With SevenNet-0 (machine-learned potential), we obtain for Cr<sub>5</sub>V<sub>3</sub> (space group P4/mmm, No. 123) a formation energy of -0.12 eV/atom.